Computed values

At the B2GP-PLYP-D3(BJ)//ωB97X-D3(BJ) level, the gas-phase reaction e + (MgF2)2 → MgF2⁺ + MgF2 + 2e (dissociative ionisation) (remark: not checked against measurements) shows a minimum energy thermochemically required for the reaction at 0 K of 15.47 eV.
According to CCSD(T)//ωB97X-D3(BJ), the gas-phase ion-pair formation e⁻ + IrO2I → IrO2⁻ + I⁺ + e⁻ (remark: not checked against measurements; some of this molecule's thresholds have a large triples correction; includes a large, rough spin-orbit shift) has a minimum energy thermochemically required for the reaction at 0 K of 9.22 eV.
At the r2SCAN-D4//ωB97X-D3(BJ) level, the gas-phase EI fragmentation pathway GeCl2(C2H4) + e⁻ → GeCl(C2H4) + Cl⁺ + 2e⁻ (remark: not checked against measurements) shows a minimum energy thermochemically required for the reaction at 0 K of 16.53 eV.
According to ωB97M-V//ωB97X-D3(BJ), the gas-phase ion-pair formation e⁻ + AsHMe → AsMe⁺ + H⁻ + e⁻ (remark: not checked against measurements) has a minimum energy thermochemically required for the reaction at 0 K of 10.59 eV.
At the B2GP-PLYP-D3(BJ)//ωB97X-D3(BJ) level, the gas-phase dissociative electron attachment e⁻ + ZrCl2(NMe2) → ZrCl(NMe2) + Cl⁻ (remark: not checked against measurements; a ground state's spin is unsure) shows a minimum energy thermochemically required for the reaction at 0 K of 1.98 eV.
According to PBE0-D3(BJ)//ωB97X-D3(BJ), the gas-phase EI fragmentation pathway AlHBr2 + e⁻ → AlBr2 + H⁺ + 2e⁻ (remark: not checked against measurements) has a minimum energy thermochemically required for the reaction at 0 K of 16.91 eV.
According to ωB97M-V//ωB97X-D3(BJ), the gas-phase dissociative ionization e⁻ + SnH2Br → SnH2 + Br⁺ + 2 e⁻ (remark: not checked against measurements) has a minimum energy thermochemically required for the reaction at 0 K of 13.96 eV.
According to PBE0-D3(BJ)//ωB97X-D3(BJ), the gas-phase dissociative electron attachment e⁻ + HfCl2(NMe2) → HfCl(NMe2)⁻ + Cl (remark: not checked against measurements) has a minimum energy thermochemically required for the reaction at 0 K of 4.70 eV.
At the r2SCAN-D4//ωB97X-D3(BJ) level, the gas-phase dissociative electron attachment e⁻ + Mo(PF3) → Mo⁻ + PF3 (remark: not checked against measurements; a ground state's spin is unsure) shows a minimum energy thermochemically required for the reaction at 0 K of -0.14 eV.
At the ωB97M-V//ωB97X-D3(BJ) level, the gas-phase dissociative ionization e⁻ + AsCl2(OtBu) → AsCl(OtBu)⁺ + Cl + 2 e⁻ (remark: not checked against measurements) shows a minimum energy thermochemically required for the reaction at 0 K of 10.72 eV.
According to PBE0-D3(BJ)//ωB97X-D3(BJ), the gas-phase EI fragmentation pathway CF3O + e⁻ → CF3 + O⁺ + 2e⁻ (parent molecule: trifluoromethoxy radical) (remark: not checked against measurements) has a minimum energy thermochemically required for the reaction at 0 K of 18.00 eV.
At the ωB97M-V//ωB97X-D3(BJ) level, the gas-phase dissociative ionization e⁻ + AlMe(OAc) → Al(OAc)⁺ + CH3 + 2 e⁻ (remark: not checked against measurements) shows a minimum energy thermochemically required for the reaction at 0 K of 9.69 eV.
According to B2GP-PLYP-D3(BJ)//ωB97X-D3(BJ), the gas-phase dissociative electron attachment e⁻ + IrH(CO)3 → IrH(CO)2⁻ + CO (remark: not checked against measurements) has a minimum energy thermochemically required for the reaction at 0 K of 0.28 eV.
According to B2GP-PLYP-D3(BJ)//ωB97X-D3(BJ), the gas-phase ion-pair formation e⁻ + TaCl(OEt) → Ta(OEt)⁺ + Cl⁻ + e⁻ (remark: not checked against measurements; a ground state's spin is unsure) has a minimum energy thermochemically required for the reaction at 0 K of 8.32 eV.
At the ωB97M-V//ωB97X-D3(BJ) level, the gas-phase ion-pair dissociation e⁻ + CrO3 → CrO2⁺ + O⁻ + e⁻ (remark: not checked against measurements; unsure, as CCSD(T) disagrees) shows a minimum energy thermochemically required for the reaction at 0 K of 12.30 eV.
According to ωB97M-V//ωB97X-D3(BJ), the gas-phase ion-pair dissociation e⁻ + ZnCl(OSiH3) → Zn(OSiH3)⁺ + Cl⁻ + e⁻ (remark: not checked against measurements) has a minimum energy thermochemically required for the reaction at 0 K of 9.62 eV.